HSE06 predicts that titanium-site hafnium in Ti2WAl (Fm-3m) (1-in-16 replacement) has a substitution energy of 0.45 eV.